Simulation summary

Task: estimate the RPBE result for Al2IrFe (space group Fm-3m, No. 225) (remark: doubtful).
Answer: DOS within ~0.4 eV of E_F 0.597 states/eV per atom

Task: estimate the rVV10 result for Mo3PtTe5Se3 (space group Pm, No. 6).
Answer: formation energy per atom -0.19 eV per atom

Task: estimate the LDA result for a neutral N vacancy (site 1 of 8) in GeSi2N4 (space group Pm) (28-atom cell, from the pure elements).
Answer: E_form 4.61 eV

Q: What does PBE give for Zr substituting for Sr in SrCd (space group Pm-3m) (3.7% Zr)?
A: The DOS within ~0.4 eV of E_F is 0.758 states/eV per atom.

Q: What does PBE give for a 2D sheet of WNbS4 (space group Pm, No. 6) (1L) (remark: doubtful: it includes the strain energy of another functional's geometry)?
A: The formation energy per atom is -1.00 eV per atom.

Q: What does vdW-DF-cx give for the (100) surface of CoAuSi2 (space group Pmn21) (3.5 Å film) (remark: doubtful)?
A: The DOS within ~0.2 eV of E_F is 0.408 states/eV per atom.

Task: estimate the PBEsol result for 4H-zinc sulfide.
Answer: lattice parameter a 3.787 Å and cell length c 12.39 Å
Measurements on ZnS (P63mc) find a = 3.82, c = 12.48 Å (4H).

Q: What does PBEsol give for a neutral Nb-on-Ti antisite in NbTiSi4 (space group Amm2, No. 38) (cell size N_atoms = 30)?
A: The DOS within ~0.4 eV of E_F is 0.415 states/eV per atom.

Task: estimate the MACE-MPA-0+D3(BJ) (machine-learned potential) result for SnGe2SiO8 (space group P-1, No. 2).
Answer: atomic volume 9.8 Å³ per atom

Q: What does PET-OMAD-S (machine-learned potential) give for the (110) surface of fluorite-type Al2Cu (space group Fm-3m) (8.1 Å film)?
A: The surface energy is 1.42 J m⁻².

Q: What does PBEsol give for a C dopant on a N site in aluminum nitride (AlN) (doped with 5.56% carbon and biaxially strained by -0.5% in the (0001) plane)?
A: The theoretical widest gap in the density of states around E_F is 3.573 eV and the theoretical electronic gap between occupied and empty levels is 0.000 eV.
In the lab, undoped AlN (2H, P63mc) shows a band gap of 6.2 eV (300 K).

Task: estimate the PBEsol result for neutral H in an interstitial position in RhRu11 (space group Amm2, No. 38) (cell size N_atoms = 36).
Answer: DOS within ~0.4 eV of E_F 0.780 states/eV per atom